DFT results

Q: What does ωB97M-V/SMD//B3LYP-D4 give for the aqueous Ge(OH)$_{3}$-OGe(OH)$_{3}$ + H$_{2}$PO$_{4}$⁻ reaction (Ge–O cleavage, GeO$_{2}$ cluster model) (with 3 extra explicit water molecules and 1 M etchant, via an associative route) (remark: this method missed its lab check; in ωB97M-V/SMD it lies below a neighboring minimum, so is no barrier from that side)?
A: The G$_{rel}$ of the 3rd TS (Ge-O bond-breaking step, T = 25 °C, zero at isolated reactants) is 13.3 kJ mol⁻¹.